First-principles data

Q: What does DFT-HSE06 give for Sb on S's site in Ge4Se3S (P-1) (an ordered alloy) (remark: a further charge may be stable; not checked against measurements)?
A: The highest stable charge is 0.00 e and the lowest stable charge is -1 e.

Task: estimate the DFT-r2SCAN result for C at the Ir(111)/β-Si3N4(0001) coincidence interface (most stable interstitial site, one solute atom per 1.60 nm², matched at 25:3 surface cells, rotated by 30°, Si3N4 strained by 3.2% and 3.2%) (remark: not checked against measurements; an idealized interface, with no sites tried inside the Si3N4; may include a gain of the host's own).
Answer: segregation energy from an interstitial site in bulk Ir (negative if bound) -3.09 eV

Q: What does RPBE at r²SCAN's lattice give for Si on Ga's site next to a vacancy of Ga in wurtzite GaN (P63mc) (charge -2, C1 symmetry) (remark: the defect has a further local mode, which wasn't calculated)?
A: The bond length Si-N (the shortest at the defect) is 1.694 Å.

Task: estimate the r²SCAN+rVV10 result for adsorbed Mn cluster of size n = 3 on an isolated MoS2 monolayer with a 1/16 fraction of S vacancies in its top S plane (unreacted with the surface) (remark: this method missed its lab check; rests on an intact structure that is metastable against reacting with the surface; the flat form isn't level).
Answer: energy of the heaped or upright form less the flat-lying form 0.43 eV

Q: What does r²SCAN+rVV10 give for the band of the bend of OH bonded to Si (the highest in wavenumber of 3 such; 2 modes per cell) at the reacting site after the step Ge-O-H* + HfCl4 → Ge-O-HfCl3* + HCl (earlier: GeCl4 binds at O-H and loses Cl as HCl, then H2O replaces the grafted group's Cl with OH, releasing HCl (three times)) on α-cristobalite SiO2(101) surface with 4.9 single silanol groups per nm² (1.6 nm² cell) (remark: such values missed their lab check in r2SCAN+rVV10; the product may have lower forms)?
A: The harmonic wavenumber of the band's lowest mode is 1030 cm-1 and the harmonic wavenumber of the band's highest mode is 1047 cm-1.

Task: estimate the DFT-HSE06 result for Cr on Mg's site in MgO (Fm-3m) (charge 0, spin 2, about D4h symmetry).
Answer: net spin on all the Cr atoms 3.66 electrons, net spin on all the Mg atoms 0.03 electrons and net spin on all the O atoms 0.30 electrons

Task: estimate the transition-state theory on RPBE//r²SCAN+rVV10 result for the etch step (*Ge)2(*GeBr)GeBr + H2O(g) → (*Ge)2GeBr(OH) + *GeHBr (H2O breaking the Ge-Ge dimer bond) on Ge(100)-(2×1), with one Br on each dimer atom (1.28 nm² cell) (remark: r2SCAN+rVV10 missed its lab check on barriers).
Answer: log10 of the rate of crossing the barrier in s⁻¹ (from the gas at 1 Torr, per free site, 25 °C) -33.7, log10 of the rate of crossing the barrier in s⁻¹ (from the gas at 1 Torr, per free site, 250 °C) -18.4 and log10 of the rate of crossing the barrier in s⁻¹ (from the gas at 1 Torr, per free site, 600 °C) -10.1

Q: What does DD-PBE0 on HSE06 geometries give for the La–Cl complex (La_Zr–Cl_O) in m-zirconia (charge -1, spin 1/2, on the O site with 3 Zr at a mean 2.09 Å, about C1 symmetry, nucleus: Zr with 6 O at 2.05 to 2.30 Å and 1 Cl at 2.49 Å, with the most spin) (remark: not checked against measurements; the sign means little, as η is near 1)?
A: The quadrupole coupling eQVzz/h of ⁹¹Zr is 37.8 MHz.

Q: What does r²SCAN+rVV10 give for the reaction Cl(g) → Cl(surface) on rhodium (111) surface, bare before adsorption, with 8.0 × 10¹⁴ Cl atoms/cm² adsorbed (0.75 nm² cell) (remark: this method missed its lab check; r2SCAN+rVV10's magnetism here may be an artefact)?
A: The mean reaction energy (from zero up to this coverage) is -3.34 eV.

Task: estimate the DFT-r2SCAN result for the vacancy–S complex (Va_O–S_O) in monoclinic hafnium oxide (P21/c) (charge -2, on the O site with 3 Hf at 2.04 to 2.14 Å) (remark: such values missed their lab check, which had only other elements; the frozen core may make Hf's shifts 10 to 20% too large).
Answer: initial-state Hf 4f binding-energy shift from the perfect crystal (one atom 1.8 Å from the defect's centre) -0.89 eV, initial-state Hf 4f binding-energy shift from the perfect crystal (one atom 2.5 Å from the defect's centre) -0.81 eV, initial-state Hf 4f binding-energy shift from the perfect crystal (one atom 2.6 Å from the defect's centre, the lower in value of 2 sorts there) -0.94 eV, initial-state Hf 4f binding-energy shift from the perfect crystal (one atom 2.6 Å from the defect's centre, the higher in value of 2 sorts there) -0.47 eV, initial-state Hf 4f binding-energy shift from the perfect crystal (one atom 3.6 Å from the defect's centre) -0.75 eV and initial-state Hf 4f binding-energy shift from the perfect crystal (one atom 4.2 Å from the defect's centre) -0.57 eV

Q: What does r²SCAN-D4//ωB97X-D3(BJ) give for the reactant complex of the gas-phase oxidative addition WCp2 + SiH2Cl2 → W(SiH2Cl)Cp2Cl (triplet) (remark: not checked against measurements; strong spin-orbit coupling is left out)?
A: The enthalpy at 298 K relative to the separated reactants is -42.9 kJ/mol.

Task: estimate the ωB97M-V/SMD//B3LYP-D4 result for the OH⁻/N(CH3)4⁺-driven aqueous cleavage of the Si-N bond in the SiO_xN_y model cluster Si(OSiH3)3-NHSiH3 (3 further explicit waters, etchant at 1 mol/L, its parts already together, associative path) (remark: this method missed its lab check; ωB97M-V's Si-N barriers are far below those from measured etch rates).
Answer: Gibbs energy barrier at 25 °C (largest rise from the reactants or any minimum reached first) 51.6 kJ/mol and log10 of the Eyring rate per bond in s⁻¹ (25 °C, 1 mol/L of preassociated etchant) 3.7

Task: estimate the RPBE//rev-vdW-DF2 result for Si2H6* → SiH3SiH2* + H* on Br-precovered, Si-terminated NbSi2(10-12) (6.5 Br/nm²) (1.53 nm² cell) (remark: the saddle has no imaginary mode on a rigid slab; the surface itself rearranges; any barrier to entering the layer is left out; DFT didn't follow the whole path).
Answer: energy of the transition state relative to the gas-phase reactant 1.34 eV

Task: estimate the LAK on r²SCAN geometries result for a Ga atom (bonded to 4 O; 3.44 Å from the defect) at interstitial H (charge -1; as H on metal; nearest metals Ga at 1.6 Å, Ga at 1.8 Å, Ga at 3.3 Å, Ga at 3.3 Å and Ga at 3.4 Å) in a-Ga2O3 (remark: such values missed their lab check; a learned potential made the glass; usually not the lowest form at this charge).
Answer: quadrupole coupling C_Q of ⁷¹Ga -13.5 MHz

Task: estimate the DFT-r2SCAN result for Cu-site K in amorphous Cu50Ta50 (mean over sites) (remark: not checked against measurements; a learned potential made the glass; only 1 site gave a value; sites were chosen for an easy hop of the host's atom).
Answer: barrier to hop into a neighbouring Cu vacancy 0.18 eV

Q: What does DFT-r2SCAN give for a Zn atom (bonded to 4 O; 3.51 Å from the defect) at an O vacancy holding one H (charge -1; as H on metal; the missing O was bonded to 1 In, 2 Ga and 1 Zn; nearest metals Ga at 1.6 Å, Ga at 1.8 Å, Zn at 2.5 Å, In at 2.8 Å and Ga at 3.3 Å) in a-InGaZnO (In:Ga:Zn = 2:3:1) (remark: not checked against measurements; a learned potential made the glass; metals trap two of the electrons, and in HSE06 such forms are almost never as stable as charge +1; without the cell's charged background, about 0.2 eV higher per unit of positive charge; with the core hole its sign may differ)?
A: The initial-state Zn 1s binding-energy shift (relative to its element's mean in the defect-free film) is -0.17 eV and the initial-state Zn 1s binding-energy shift (relative to the same atom without the defect) is 0.00 eV.

Task: estimate the LAK on r²SCAN geometries result for a Ga atom (bonded to 4 O at 1.83 to 1.88 Å) in a-GaZnO (Ga:Zn = 1:2) (defect-free, quenched sample 5) (remark: such values missed their lab check; a learned potential made the glass).
Answer: quadrupole coupling C_Q of ⁷¹Ga 15.4 MHz

Q: What does transition-state theory on r²SCAN+rVV10 give for a single Sn adatom at an A step (with a square microfacet) of Cu(111) (remark: this method missed its lab check on barriers; the prefactor is assumed, and may be tenfold off)?
A: The rate per path of descending the step by exchange (25 °C) is 2e+08 s⁻¹, the rate per path of descending the step by exchange (100 °C) is 1.1e+09 s⁻¹, the rate per path of descending the step by exchange (250 °C) is 8.3e+09 s⁻¹ and the rate per path of descending the step by exchange (400 °C) is 2.5e+10 s⁻¹.

Q: What does PBEsol ΔSCF on r²SCAN+rVV10 geometries give for an Al atom (in C2H5Al; bonded to C, and to 3 O of the surface) of the adsorbed product of the step O-H* + O-AlEt2* → (O)2AlEt* + C2H6 (earlier: AlEt3 monomer binds at O-H and loses Et as C2H6) on amorphous InGaZnO4 with 6.9 OH per nm² (coverage 0.86 per nm²) (remark: its lab check passed, but had no case like this; one small patch, and a learned potential made the glass; the surface is metastable, as it has a lower form; its calibration, in a metal, may not carry over; the product may have lower forms)?
A: The core-level Al 2p3/2 binding energy (from the vacuum level of the adsorbate-free surface, calibrated to one measured line) is 77.87 eV.

Q: What does TASK give for MoCo2B4 (Immm) (remark: not checked against measurements)?
A: The Fermi surface area summed over both spins is 20.9 Å⁻², the mean Fermi velocity is 4.87 ×10⁵ m/s and the density of states at the Fermi level is 0.242 states/(eV atom).

Task: estimate the RPBE ΔSCF on r²SCAN+rVV10 geometries result for an N atom (in C2H6NSi; bonded to 2 C and Si) of reacted SiH3(NMe2) (split into C2H6NSi (on Mo) and 3 × H (on Mo)) on bare Mo(110) (coverage 0.89 per nm²) (remark: its lab check passed, but had no case like this; other products may be lower).
Answer: core-level N 1s binding energy (from the Fermi level, calibrated to one measured line) 398.38 eV

Task: estimate the optB88-vdW//rev-vdW-DF2 result for Ir(CH2CHCH2)(CO)3* → Ir(CH2CHCH)(CO)3* + H* on Ir(111) (remark: this method puts whole depositions too far uphill; a bond is so stretched that an adsorbate may be little more than its pieces; a ligand is bound by another atom than usual).
Answer: reaction energy (each species adsorbed separately) 0.04 eV

Q: What does HISS give for interstitial O near the interface of SiO2 on the polar faces of 4H-SiC (0.6 Å into the amorphous SiO2 from interface 2, the C face, (000-1), of 4H-SiC against SiO2, bonded to 2 Si at charge 0, bonded to 2 Si at charge -2, Fermi level at the VBM of 4H-SiC, against O2 molecules) (remark: one site in one model; includes a wider rearrangement of the stack; its rebonding leaves an atom further out short of a bond; the defect moves or rebonds away from this site; not checked against measurements)?
A: The formation energy (charge -1) is 0.87 eV.

Task: estimate the DFT-r2SCAN result for a free-standing 1.09 nm thick (112) film of NbP (I41md) (10 atomic layers, unlike faces with the top one Nb-terminated, with 3.4 H atoms/nm² adsorbed in an ordered layer on the top face) (remark: magnetic here, unlike the bulk, perhaps spuriously; functionals differ widely on its moments).
Answer: density of states at the Fermi level (per atom of the conductor) 0.434 states/(eV atom)

Task: estimate the r²SCAN+rVV10 result for the reaction Si-O + NH3 → Si-NH2 + H-O of one molecule with one Si-O bond in a-SiO_x with x = 1.5 (simulation cell: Si44O66) (mean over 3 typical bonds) (remark: barely checked against measurements; the glass is a bond-switching model; probably about 0.2 eV too low, to judge by coupled cluster on molecules; at some sites it includes the molecule's move from another atom, where it may react more easily).
Answer: activation barrier (from the molecule's lowest state beside the bond) 2.36 eV

Q: What does HSE06 on r²SCAN+rVV10 geometries give for perovskite NaTaO3 ((110) film at 0% biaxial strain, space group P-1) (remark: not checked against measurements)?
A: The calculated band gap is 4.26 eV.

Q: What does binary-encounter-Bethe (BEB) theory on G0W0 levels//ωB97X-D3(BJ) give for gaseous BMe2(Me-amd) (name: (N,N'-dimethylacetamidinato)dimethylborane) (remark: not checked against measurements)?
A: The electron energy at the peak of the ionization cross section is 73 eV.

Q: What does rev-vdW-DF2 with HSE06 band edges give for Sr on Li's site in ferroelectric LiNbO3 (R3c) (with the pure elements as reservoirs) (remark: not checked against measurements)?
A: The formation energy with Fermi level in mid gap is -1.58 eV and the most stable charge with Fermi level in mid gap is 1 e.

Task: estimate the PBE0-D3(BJ)//ωB97X-D3(BJ) result for the gas-phase silylation IrCl(CO)3 + SiHCl3 → Ir(SiCl3)(CO)3 + HCl (remark: not checked against measurements).
Answer: transition-state enthalpy at 298 K (relative to the separated reactants, singlet path, step 2 of 2) 31.5 kJ/mol

Q: What does DFT-PBEsol give for a CuInP2S6-type monolayer of CuBiP2S6 in its polar form (the polar form is taken with its dipole pointing up, in an applied vertical field D/ε0, positive upward, atoms held fixed, steps are vacuum above minus below, without the applied field's own drop) (remark: not checked against measurements)?
A: The electrostatic potential step at 2 V/nm is 1327.3 mV.

Q: What does DFT-HSE06 give for O interstitial near the o-Hf0.5Zr0.5O2(100)/a-SiO2 interface (4.8 Å into the amorphous SiO2 from interface 1, bonded to 2 Si at charge 0, bonded to 2 Si at charge -2) (remark: one site in one model; a metastable level; the defect moves or rebonds away from this site; its depth differs with its charge; this method missed its lab check)?
A: The transition level above valence band of amorphous SiO2 (-1/-2) is 3.67 eV and the transition level below conduction band of amorphous SiO2 (-1/-2) is 3.80 eV.

Task: estimate the LC-ωPBE-D3(BJ)/SMD//B3LYP-D4 result for HCl-mediated Ti–O bond scission in the TiO2 model cluster Ti(OH)2F-OTi(OH)3 in water (3 further explicit waters, etchant at 1 mol/L, its parts already together, a path on which the metal first binds the new group) (remark: this method missed its lab check; includes the metal's uptake of water; the metal may hold too few waters; forms with a further bridge, which can be much lower, were left out).
Answer: Gibbs energy of the reactant complex relative to the separated reactants (25 °C) -32.3 kJ/mol, Gibbs energy of the first transition state relative to the separated reactants (Ti-Cl forms, 25 °C) 8.6 kJ/mol, Gibbs energy of the intermediate relative to the separated reactants (with the bond whole and a new group other than water on the metal, 25 °C) -28.0 kJ/mol, Gibbs energy of the second transition state relative to the separated reactants (Ti-O breaks, 25 °C) -2.3 kJ/mol and Gibbs energy of the product complex relative to the separated reactants (25 °C) -13.6 kJ/mol